First-principles data

trigonal Al<sub>2</sub>Y<sub>6</sub>SiS<sub>14</sub> [P3, No. 143] | r2SCAN+U, at the ground state's structure | estimated energy of the trivalent cerium 5d state below the bottom of the conduction band: 0.46 eV
monoclinic GdBrF<sub>2</sub> [P2<sub>1</sub>/m, No. 11] | r2SCAN+U, at the ground state's structure | estimated energy of the trivalent cerium 5d state below the bottom of the conduction band: 0.51 eV
Na3GdI3Br3 [R3] | r2SCAN+U, at the ground state's structure | estimated energy of the trivalent cerium 5d state below the bottom of the conduction band: 0.74 eV
orthorhombic Gd<sub>2</sub>SrO<sub>4</sub> [Pnma, No. 62] | PBEsol, at the ground state's structure | estimated energy of the trivalent cerium 5d state below the bottom of the conduction band: 0.30 eV
orthorhombic ZnLuKSe<sub>3</sub> [Cmcm, No. 63] | r2SCAN+U, at the ground state's structure | estimated energy of the trivalent cerium 5d state below the bottom of the conduction band: 0.33 eV